DFT results

Crystal & Symmetry & System & Theory & Remark & Result & measured \\
\hline
CsNa2BiSe4 & I-42m & - & RS-DDH & - & calculated band gap Eg 1.76 eV & - \\
Al2SbBi & R-3m & - & DFT-HSE06 & - & electronic density of states near the Fermi level (within about 0.2 eV) 0.427 states/eV per atom; average Fermi velocity 9.408 10⁵ m/s & - \\
C4H4N6Te5 & P21/c & - & HSE06+D3 & - & CBM effective mass 2.84 mₑ & - \\
AuZn2Ag & P4/mmm & - & PET-MAD-S 1.6 (machine-learned potential) & - & heat of formation -0.14 eV per atom & - \\
ordered AlP0.5As0.5 & R3m & -1.6% biaxial strain in the (10-10) plane & DFT-r2SCAN & - & average volume per atom 21.2 Å^3/atom & - \\
Zr4Ti2WBi & Amm2 & - & DFT-HSE06 & - & electronic density of states near the Fermi level (within about 0.2 eV) 0.493 states/eV per atom & - \\
CuNi5Al2 & I4/mmm & - & EAM (force field) & without LO-TO splitting & highest optical phonon frequency at Γ 341 cm⁻¹ & - \\
wurtzite cadmium sulfide & P63mc & +1% biaxial strain in the (10-10) plane & HSE06@PBE & - & calculated band gap Eg 2.04 eV & unstrained CdS (P63mc): band gap = 2.45 eV (298 K) \\